| crystal | space group | method | result |
|---|---|---|---|
| W4VSi10 | I4/mmm, No. 139 | r²SCAN | real permittivity ε′ at 633 nm 23; imaginary part of the dielectric function at 633 nm 8.9 |
| Nb15MoO41 | C2 | r²SCAN | Bader volume averaged over Nb sites 9.3 Å³; Bader volume averaged over Mo sites 10.4 Å³; Bader volume averaged over O sites 15.2 Å³ |
| InSc4 | I4/m, No. 87 | r²SCAN | magnitude of e²qQ/h at the In site 85.9 MHz; highest zero-field quadrupole resonance frequency of the In nuclei 14.3 MHz |
| Mn2HfGe2 | I4/mmm, No. 139 | r²SCAN | real permittivity ε′ at 633 nm 2.6; imaginary part of the dielectric function at 633 nm 18 |
| Sn3SrSb4 | Pnma, No. 62 | r2SCAN+rVV10 | interband contribution to ε2 at 3 eV 24; interband contribution to ε2 at 5 eV 6.8 |
| Pt5Pd4Mo | P4/mmm, No. 123 | r²SCAN | bulk modulus B 236 GPa |
| Ba2CeTiO6 | C2/m | r2SCAN shifted to the HSE06 gap | static refractive index n(0) 2.13; high-frequency dielectric constant 4.56; real refractive index (589 nm) 2.20; double refraction at long wavelengths 0.003; birefringence Δn at 589 nm 0.004; νd 24 |
| ZnCu7Ca2 | P-4m2, No. 115 | r²SCAN | interband contribution to ε2 at 3 eV 6.4; interband contribution to ε2 at 5 eV 3.3 |
| PuLiCsO3 | P2_1/m, No. 11 | r2SCAN+U | local magnetic moment on Pu 3.50 μB |
| SnSc2Te | I4_1/amd, No. 141 | r2SCAN+rVV10 | volume 25 Å^3/atom |
| UBa2Rb3S6 | C2/m, No. 12 | r2SCAN+rVV10 | distance to the convex hull 0.0 meV per atom; cohesive energy Ec 4.53 eV/atom; crystal density 4.21 g/cm³; spin-orbit-corrected formation energy per atom -1.923 eV/atom |
| Hf4CO | I41md | r²SCAN | reflectance at a wavelength of 450 nm 40 %; reflectance at a wavelength of 550 nm 42 %; reflectance at a wavelength of 633 nm 44 %; reflectance at a wavelength of 650 nm 45 % |